1. TaV3Mo6 (No. 2): r2SCAN meta-GGA g(E_F) 0.60 per eV per atom
2. Hf2ZrNi3PdAs4 (No. 6): r2SCAN meta-GGA g(E_F) 0.12 per eV per atom
3. La4RhGa3 (No. 25): r2SCAN meta-GGA g(E_F) 0.84 per eV per atom
4. Sc6Ir5Au (Cmmm): r2SCAN meta-GGA g(E_F) 0.39 per eV per atom
5. Sc8SbAs3Te4 (No. 166): r2SCAN meta-GGA g(E_F) 0.47 per eV per atom
6. Co2VSi (No. 123): r2SCAN meta-GGA g(E_F) 0.45 per eV per atom
7. BiPt3O6 (Cmmm): r2SCAN meta-GGA g(E_F) 0.25 per eV per atom
8. Ni4Co2PdSe12 (No. 12): r2SCAN+rVV10 g(E_F) 0.41 per eV per atom
9. In2GaSn (No. 225): r2SCAN meta-GGA g(E_F) 0.43 per eV per atom
10. Ru5ZnAl6 (No. 71): r2SCAN meta-GGA g(E_F) 0.22 per eV per atom
11. BaSrIrCu (No. 160): r2SCAN+rVV10 g(E_F) 0.39 per eV per atom
12. WRuB (No. 12): r2SCAN meta-GGA g(E_F) 0.48 per eV per atom